At the r²SCAN+rVV10 level, a Cl atom (bonded to 3 Ir of the surface) of the adsorbed product of the step TiCl4 → TiCl3* + Cl* on bare (111)-oriented iridium surface (coverage 0.98 per nm²) (remark: the product may have lower forms) shows a shortest bond length Cl-Ir (to the surface) of 2.45 Å, a longest bond length Cl-Ir (to the surface) of 2.52 Å and a height above the adsorbate-free surface's top heavy atom of 1.9 Å.